First-principles data

CuLa3SiSe7 in #173
functional: r²SCAN and r²SCAN+rVV10
remark: signs depend on the cell's orientation
r33^el: 0.08 pm/V
r13^el: -0.37 pm/V
r51^el: -0.39 pm/V
r41^el: 0.00 pm/V

AlAg2BO4 in #82
functional: r²SCAN
remark: signs depend on the cell's orientation
r63^el: 1.12 pm/V
r41^el: 1.14 pm/V
r51^el: -0.24 pm/V
r13^el: -0.23 pm/V

ZnGeS3O12 in #161
functional: r²SCAN
remark: signs depend on the cell's orientation
r33^el: -0.43 pm/V
r22^el: -0.47 pm/V
r13^el: -0.02 pm/V
r51^el: -0.02 pm/V

ZnCu2SiTe2Se2 in #5
functional: r²SCAN
remark: signs depend on the cell's orientation
r32^el: 3.76 pm/V
r43^el: 3.88 pm/V
r41^el: 3.06 pm/V
r52^el: 2.74 pm/V
r63^el: 2.68 pm/V
r22^el: 1.66 pm/V

MgGeSb2 in I-42d
functional: r²SCAN and r²SCAN+rVV10
remark: signs depend on the cell's orientation
r63^el: -8.98 pm/V
r41^el: -8.20 pm/V

BaGeTeO6 in #149
functional: r²SCAN
remark: signs depend on the cell's orientation
r22^el: 0.42 pm/V
r41^el: 0.00 pm/V

potassium monophosphide in #19
functional: r²SCAN and r²SCAN+rVV10
remark: signs depend on the cell's orientation
r41^el: 0.59 pm/V
r63^el: 0.35 pm/V
r52^el: 0.35 pm/V

Au2BaGeSe2S2 in #5
functional: r²SCAN and r²SCAN+rVV10
remark: signs depend on the cell's orientation
r61^el: -1.97 pm/V
r43^el: 1.13 pm/V
r12^el: -1.86 pm/V
r63^el: 0.99 pm/V
r32^el: 1.13 pm/V
r52^el: 0.71 pm/V